| crystal | space group | method | principal component of the electric field gradient at the phosphorus site [×10²¹ V/m²] | P quadrupolar asymmetry parameter η_Q | principal component of the electric field gradient at the fluorine site [×10²¹ V/m²] | F quadrupolar asymmetry parameter η_Q |
|---|---|---|---|---|---|---|
| NH4Sn(HPO4)F | Pnma | r2SCAN+rVV10 | 1.92 | 0.54 | 7.95 | 0.32 |